solid Rh2(C5HF6N2)4(MeCN)2 (C5HF6N2 has SMILES FC(F)(F)c1cc(C(F)(F)F)[n-]n1), molecular solid, P-1, 1 f.u. per primitive cell | rev-vdW-DF2 | average Rh-N bond distance: 2.066 Å | mean bridged Rh-Rh distance: 2.366 Å | shortest intermolecular F···H distance: 2.29 Å | shortest intermolecular F···C distance: 3.05 Å | minimum intermolecular F–F distance: 2.85 Å